First-principles data

1. NbPtS4 (space group #164), Br substituting for S (BrS) (next to 3 Nb), 1 in 16: MACE-MPA-0 (machine-learned potential) (remark: doubtful: it includes the strain energy of another functional's geometry) substitutional energy -0.59 eV
2. SSb3Te4Y8 (space group #166), Sn substituting for Sb (SnSb), 1 in 6: HSE06 (remark: doubtful: it includes the strain energy of another functional's geometry) substitutional energy 0.84 eV
3. CsS2Yb (space group #194), Cl substituting for S (ClS), 1 in 16: MACE-MPA-0 (machine-learned potential) substitutional energy -2.65 eV
4. D022 Al3V, Pd substituting for vanadium (Pd_V), 1 in 9: PET-MAD-S 1.6 (machine-learned potential) substitutional energy 0.29 eV
5. MoP3TaW (space group #146), vanadium substituting for Ta, 1 in 4: SevenNet-l3i5 (machine-learned potential) substitutional energy 0.49 eV
6. LuPt2Si2 (space group #129), Sc substituting for Lu (ScLu), 1 in 8: N12 (remark: doubtful: it includes the strain energy of another functional's geometry) substitutional energy 0.50 eV
7. O3ScY (space group #146), La substituting for Sc (LaSc) (site 2 of 2), 1 in 8: WC (remark: doubtful: it includes the strain energy of another functional's geometry) substitutional energy 0.25 eV
8. ordered In1.5Ga1.5N2As (space group #156), Sn substituting for Ga (SnGa) (site 2 of 3), 1 in 9: r²SCAN substitutional energy 0.83 eV
9. AlCu2Ti (space group #225), Zn substituting for Al (ZnAl), 1 in 8: PBEsol substitutional energy 0.40 eV
10. Sn3SeTe2 (space group P-3m1), Cl substituting for Se, 1 in 4: r2SCAN+rVV10 (remark: doubtful: it includes the strain energy of another functional's geometry) substitutional energy 0.10 eV
11. Mg2Pd5Y (space group #139), Cd substituting for Mg (CdMg), 1 in 8: r2SCAN+SOC (remark: doubtful: it includes the strain energy of another functional's geometry) substitutional energy 0.55 eV
12. As4S3SiY8 (space group #166), Bi substituting for As (BiAs) (site 1 of 2), 1 in 8: SG4 (remark: doubtful: it includes the strain energy of another functional's geometry) substitutional energy 1.81 eV